Calculated properties

With DFT-PBE, we obtain for Mn$_3$GaN (Pm$\bar{3}$m, no. 221) (FM spin arrangement) a formation energy from the elements of -0.32 eV atom⁻¹. With PBE+U, we obtain for CsMoMn$_3$O$_9$ (P$\bar{6}$c2, no. 188) a formation energy from the elements of -1.77 eV atom⁻¹. As measured, WO3 (P21/c) has a formation enthalpy of -201.45 kcal/mol (298 K, yellow form). Calculations on α-WO$_3$ (P4/ncc, no. 130) with DFT (LDA) yield a formation energy from the elements of -2.46 eV atom⁻¹. With AM05, we obtain for a 2D form of ZrSnS$_4$ a formation energy from the elements of -0.92 eV atom⁻¹.